{"formula": "Cs1 F12 Hg3 Na4", "sg": "Im-3", "xc": "r²SCAN", "⟨q_Bader⟩(Cs) [e]": 0.92, "⟨q_Bader⟩(Na) [e]": 0.90, "⟨q_Bader⟩(Hg) [e]": 1.38, "⟨q_Bader⟩(F) [e]": -0.72}
{"formula": "Pt1 Zn5 Zr6", "sg": "Immm", "xc": "r²SCAN", "⟨q_Bader⟩(Zr) [e]": 1.22, "⟨q_Bader⟩(Pt) [e]": -2.20, "⟨q_Bader⟩(Zn) [e]": -1.03}
{"formula": "Ga1 Hf1 Pd1 Rh1", "sg": "I-4m2", "xc": "r²SCAN", "⟨q_Bader⟩(Hf) [e]": 1.71, "⟨q_Bader⟩(Rh) [e]": -0.99, "⟨q_Bader⟩(Pd) [e]": -0.82, "⟨q_Bader⟩(Ga) [e]": 0.10}
{"formula": "In1 La5 Te8", "sg": "I-4", "xc": "r2SCAN+rVV10", "⟨q_Bader⟩(La) [e]": 1.71, "⟨q_Bader⟩(In) [e]": 0.53, "⟨q_Bader⟩(Te) [e]": -1.13}
{"formula": "Hf3Zr3ZnSb2", "sg": "P-62m", "xc": "r²SCAN", "⟨q_Bader⟩(Hf) [e]": 0.84, "⟨q_Bader⟩(Zr) [e]": 1.03, "⟨q_Bader⟩(Zn) [e]": -1.90, "⟨q_Bader⟩(Sb) [e]": -1.86}
{"formula": "As1 Ra1 S3", "sg": "P21/c", "xc": "r2SCAN+rVV10", "⟨q_Bader⟩(Ra) [e]": 1.58, "⟨q_Bader⟩(As) [e]": 0.92, "⟨q_Bader⟩(S) [e]": -0.83}
{"formula": "Mg3Pt7", "sg": "C2/m", "xc": "r²SCAN", "⟨q_Bader⟩(Mg) [e]": 1.65, "⟨q_Bader⟩(Pt) [e]": -0.71}
{"formula": "ordered Zr0.25Ti0.75As0.5P0.5", "sg": "P3m1", "xc": "r²SCAN", "⟨q_Bader⟩(Zr) [e]": 1.65, "⟨q_Bader⟩(Ti) [e]": 1.49, "⟨q_Bader⟩(As) [e]": -1.34, "⟨q_Bader⟩(P) [e]": -1.72}
{"formula": "Cu1 Hf1 Rh1 Zr1", "sg": "F-43m", "xc": "r²SCAN", "⟨q_Bader⟩(Hf) [e]": 1.48, "⟨q_Bader⟩(Zr) [e]": 1.49, "⟨q_Bader⟩(Rh) [e]": -2.00, "⟨q_Bader⟩(Cu) [e]": -0.97}
{"formula": "Ag1 As4 Ni3 Sr2", "sg": "P-4m2", "xc": "r²SCAN", "⟨q_Bader⟩(Sr) [e]": 1.40, "⟨q_Bader⟩(Ni) [e]": -0.06, "⟨q_Bader⟩(Ag) [e]": -0.08, "⟨q_Bader⟩(As) [e]": -0.63}
{"formula": "Ag4 Ga2 Y3", "sg": "C2/m", "xc": "r²SCAN", "⟨q_Bader⟩(Y) [e]": 1.70, "⟨q_Bader⟩(Ag) [e]": -0.97, "⟨q_Bader⟩(Ga) [e]": -0.62}
{"formula": "C14H12ClNO2", "sg": "P-1", "xc": "r2SCAN+rVV10", "⟨q_Bader⟩(C) [e]": 0.17, "⟨q_Bader⟩(H) [e]": 0.14, "⟨q_Bader⟩(O) [e]": -1.24, "⟨q_Bader⟩(N) [e]": -1.35, "⟨q_Bader⟩(Cl) [e]": -0.26}
{"formula": "Bi1 Ga1 Te1", "sg": "Cm", "xc": "r2SCAN+rVV10", "⟨q_Bader⟩(Bi) [e]": 0.04, "⟨q_Bader⟩(Ga) [e]": 0.50, "⟨q_Bader⟩(Te) [e]": -0.53}
{"formula": "La3 O16 Sr1 V4", "sg": "P-4m2", "xc": "r²SCAN", "⟨q_Bader⟩(Sr) [e]": 1.67, "⟨q_Bader⟩(La) [e]": 2.26, "⟨q_Bader⟩(V) [e]": 2.26, "⟨q_Bader⟩(O) [e]": -1.09}
{"formula": "Cl8 K1 Pb1 Pu2", "sg": "P2/m", "xc": "r2SCAN+U", "⟨q_Bader⟩(K) [e]": 0.86, "⟨q_Bader⟩(Pb) [e]": 1.37, "⟨q_Bader⟩(Pu) [e]": 1.86, "⟨q_Bader⟩(Cl) [e]": -0.74}
{"formula": "Ca1 Cu1 La1 Te3", "sg": "Cmcm", "xc": "r2SCAN+rVV10", "⟨q_Bader⟩(Ca) [e]": 1.50, "⟨q_Bader⟩(La) [e]": 1.70, "⟨q_Bader⟩(Cu) [e]": 0.12, "⟨q_Bader⟩(Te) [e]": -1.11}
{"formula": "rocksalt LaS", "sg": "Fm-3m", "xc": "r2SCAN+rVV10", "⟨q_Bader⟩(La) [e]": 1.58, "⟨q_Bader⟩(S) [e]": -1.58}
{"formula": "Pd6 Pt2 V3", "sg": "P-1", "xc": "r²SCAN", "⟨q_Bader⟩(V) [e]": 1.20, "⟨q_Bader⟩(Pd) [e]": -0.35, "⟨q_Bader⟩(Pt) [e]": -0.74}
{"formula": "Dy1 In1 Pt4", "sg": "F-43m", "xc": "r²SCAN", "⟨q_Bader⟩(Dy) [e]": 1.76, "⟨q_Bader⟩(Pt) [e]": -0.62, "⟨q_Bader⟩(In) [e]": 0.70}
{"formula": "Bi1 Dy1 Se4 Tl2", "sg": "P2/m", "xc": "r2SCAN+rVV10", "⟨q_Bader⟩(Tl) [e]": 0.56, "⟨q_Bader⟩(Dy) [e]": 1.88, "⟨q_Bader⟩(Bi) [e]": 1.17, "⟨q_Bader⟩(Se) [e]": -1.04}
{"formula": "O5 Sr2 Te1", "sg": "Cmcm", "xc": "r²SCAN", "⟨q_Bader⟩(Sr) [e]": 1.63, "⟨q_Bader⟩(Te) [e]": 3.38, "⟨q_Bader⟩(O) [e]": -1.33}
{"formula": "La2 Ru1 Sr1 Y1", "sg": "P4/mmm", "xc": "r²SCAN", "⟨q_Bader⟩(Sr) [e]": 0.92, "⟨q_Bader⟩(La) [e]": 0.59, "⟨q_Bader⟩(Y) [e]": 0.48, "⟨q_Bader⟩(Ru) [e]": -2.48}
{"formula": "Ca2Y", "sg": "P-3m1", "xc": "r²SCAN", "⟨q_Bader⟩(Ca) [e]": 0.74, "⟨q_Bader⟩(Y) [e]": -1.48}
{"formula": "Cs1 Se2 Te4", "sg": "P1", "xc": "r2SCAN+rVV10", "⟨q_Bader⟩(Cs) [e]": 0.79, "⟨q_Bader⟩(Te) [e]": 0.08, "⟨q_Bader⟩(Se) [e]": -0.55}